Q: What does the learned potential PET-OMATPES, at its own relaxed structure and not DFT's give for C1b MnAuSn?
A: The volume V after geometry optimisation with a machine-learned force field is 21.26 Å³/atom, the MLIP formation energy (MLIP-relaxed structures) is -0.322 eV/atom and the ML-potential decomposition energy (negative if stable, all structures relaxed with the same potential) is -73 meV/atom.

Task: estimate the r²SCAN result for In2Ti2O7 [C2/m].
Answer: K_0 142 GPa